{"compound": "K4GeSe4", "space_group": "P-43n", "system": "Ba on K's site, site 24i at 0.09 0.35 0.87", "method": "r²SCAN+rVV10 with HSE06 band edges", "unpaired electrons (charge +1)": 0.00, "unpaired electrons (charge 0)": 1}
{"compound": "BaPd(PO4)2", "space_group": "C2/m", "system": "H(i) defect", "method": "r²SCAN with HSE06 band edges", "remark": "further charges may be stable", "emission width at 300 K (hole capture at charge 0) [eV]": 0.58}